Computed values

We ran r²SCAN, with a core hole on Ni4Sb3Te2 (P63/mmc) (element: Ni) and found that its average Ni 2p3/2 binding energy (core-hole method) is 852.75 eV and its maximum Ni 2p3/2 BE difference between sites is 0.12 eV.